DFT results

[r²SCAN with HSE06 band edges] CoSi on InGaAs2(110) (remark: this method failed a lab check: a barrier's change between two contacts on one III–V crystal; this method failed a lab check: a barrier's change between two nitrides or other such compounds on Si or Ge): electron barrier = 0.0424 eV, hole barrier = 0.477 eV
[r²SCAN+rVV10 with HSE06 band edges] Pd7Se4(100)/AlGaN2(100) [wurtzite (11-20)] stack (remark: this method failed a lab check: a barrier's change between two metals on one substrate): electron barrier = 2.37 eV, hole barrier = 2.02 eV
[r²SCAN+rVV10 with HSE06 band edges] Im-3m W(110) on 4H SiC(10-10) (remark: this method failed a lab check: a barrier's change between two metals on one substrate): electron barrier = 1.59 eV, hole barrier = 1.55 eV
[r²SCAN+rVV10 with HSE06 band edges] Al(111)/InGaZnO4(11-20) stack (remark: this method failed a lab check: a barrier's change between two metals on one substrate): electron barrier = -0.145 eV, hole barrier = 3.13 eV
[r²SCAN+rVV10 with HSE06 band edges] α-W(110)/BAs(111)B stack, coincidence cell 2 (remark: this method failed a lab check: a barrier's change between two metals on one substrate): electron barrier = 1.41 eV, hole barrier = 0.348 eV
[r²SCAN+rVV10 with HSE06 band edges] Pt2Si(101)/Er2O2Se(01-11) stack (remark: this method failed a lab check: a barrier's change between two metals on one substrate; 4f levels left out): electron barrier = 1.60 eV, hole barrier = 1.37 eV
[r²SCAN+rVV10 with HSE06 band edges] NbRh3(110)/InSe(0001) (P63/mmc) stack (remark: this method failed a lab check: a barrier's change between two metals on one substrate): electron barrier = 0.544 eV, hole barrier = 0.578 eV
[r²SCAN+rVV10 with HSE06 band edges] ScNi2(110)/cubic ZnS(110) stack (remark: this method failed a lab check: a barrier's change between two metals on one substrate): electron barrier = 1.13 eV, hole barrier = 2.27 eV
[r²SCAN with HSE06 band edges] Os in contact with GaSb(110) (remark: this method failed a lab check: a barrier's change between two contacts on one III–V crystal; this method failed a lab check: a barrier's change between two nitrides or other such compounds on Si or Ge): electron barrier = 0.136 eV, hole barrier = 0.401 eV
[r²SCAN+rVV10 with HSE06 band edges] Al(110)/GaP(110) stack (remark: this method failed a lab check: a barrier's change between two metals on one substrate): electron barrier = 1.44 eV, hole barrier = 0.777 eV; vs observed: Al on GaP: Schottky barrier for electrons = 1.05 eV (300 K, n-type), Schottky barrier for holes = 1.17 eV (interface Fermi level above valence-band maximum)
[r²SCAN+rVV10 with HSE06 band edges] Al(100)/ZnAl2O4(100) stack, coincidence cell 3 (remark: this method failed a lab check: a barrier's change between two metals on one substrate): electron barrier = 2.03 eV, hole barrier = 4.01 eV
[r²SCAN+rVV10 with HSE06 band edges] P6/mmm LaZn5(11-21) on Fm-3m CaO(100) (remark: this method failed a lab check: a barrier's change between two metals on one substrate): electron barrier = 2.07 eV, hole barrier = 3.24 eV